At the DFT (PBEsol) level, the (001) surface plane of hafnium(IV) telluride (HfTe2) (Fd-3m) (8.4 Å slab) shows an ionization potential (IP) of 5.0 eV.

At the DFT (PBEsol) level, the (010) surface plane of Sb4SeTe5 (Cm) (4.2 Å slab) shows an ionization potential (IP) of 4.8 eV.

At the DFT (PBEsol) level, the (11-20) surface of CuYOS (R3m) (5.7 Å film) shows an ionization potential (IP) of 3.9 eV.

According to DFT-LDA, the (010) surface plane of anticotunnite disodium sulfide (10.8 Å slab) has an ionization potential (IP) of 4.3 eV.

According to DFT (PBE), the (110) surface plane of zinc-blende titanium monocarbide (14.9 Å slab) has an ionization potential (IP) of 3.5 eV.

According to HSE06@PBE, a two-dimensional crystal of Al2SeS (P6_3mc) (thickness of 2 layers) (remark: doubtful) has an ionization potential (IP) of 6.3 eV.

At the DFT (PBEsol) level, the (001) surface plane of cotunnite-type zirconium oxide (9.7 Å slab) shows an ionization potential (IP) of 7.5 eV.

At the DFT (PBEsol) level, the (100) surface of cubic GeTe (Fm-3m) (12.0 Å film) (remark: doubtful: the cells may differ in a second way, such as a distortion that only some of them made, so their differences needn't come from the stated change) shows an ionization potential (IP) of 4.2 eV.

At the DFT (PBEsol) level, the (11-20) surface plane of BaHfO2 (R3m) (7.3 Å slab) shows an ionization potential (IP) of 2.3 eV.

At the DFT (PBEsol) level, the (001) surface plane of yttrium orthoniobate (YNbO4) (P2/c) (10.5 Å slab) shows an ionization potential (IP) of 7.2 eV.

At the DFT (PBEsol) level, the (10-10) surface of hexagonal diamond Sn (P63/mmc) (8.0 Å film, hydrogen-capped) shows an ionization potential (IP) of 4.5 eV.

At the DFT (PBE) level, the (11-20) surface of YAlN2 (R3m) (5.1 Å film) shows an ionization potential (IP) of 3.5 eV.

Experimentally, CaF2 (Fm-3m) has an ionisation energy of 11.96 eV (printed as work function, counted from valence band top). At the DFT-LDA level, the (010) surface plane of calcium difluoride (CaF2) (Pnma) (3.6 Å slab) shows an ionization potential (IP) of 9.3 eV.

At the PBE+D3 level, a sheet of monoclinic As2Se3 (P21/c) (3 layers) shows an ionization potential (IP) of 5.0 eV.

According to DFT (PBEsol), the (100) surface of HfO2 (Pca21) (7.8 Å film) has an ionization potential (IP) of 7.2 eV.

According to HSE06 hybrid DFT, the (0001) surface of beta-Ge3N4 (P63/m) (4.6 Å film) has an ionization potential (IP) of 6.8 eV.

According to WC, the (110) surface plane of YScN2 (P4/mmm) (7.1 Å slab) has an ionization potential (IP) of 2.9 eV.

At the DFT (PBE) level, the (010) surface plane of LiLa2TaO6 (P2_1/c) (11.5 Å slab) shows an ionization potential (IP) of 5.6 eV.

At the HSE06@PBE level, the (010) surface of Si2GeN4 (P21/m) (5.9 Å film) shows an ionization potential (IP) of 7.0 eV.

According to DFT (PBEsol), the (010) surface plane of NbVO5 (Cm) (5.5 Å slab) has an ionization potential (IP) of 6.5 eV.

At the r2SCAN meta-GGA level, the (11-20) surface plane of TiClF (P6_3/mmc) (6.1 Å slab) (remark: doubtful) shows an ionization potential (IP) of 4.0 eV.

At the DFT (PBE) level, the (111) surface of C (Fd-3m) (18.6 Å film, hydrogen-capped) shows an ionization potential (IP) of 3.4 eV.

At the r2SCAN+rVV10 level, the (100) surface plane of potassium aluminum tetrafluoride (KAlF4) (I-4m2) (7.3 Å slab) shows an ionization potential (IP) of 9.6 eV.

According to PBEsol+D3(BJ), the (11-20) surface plane of BeZn2SSe2 (P3m1) (9.5 Å slab) has an ionization potential (IP) of 5.8 eV.